We ran r²SCAN+rVV10 on CsBH4 (cesium borohydride) [No. 216] and found that its incompressibility is 14 GPa.
When La3YSi4O14 [P1] is calculated with HSE06, the theoretical direct band gap is 6.79 eV.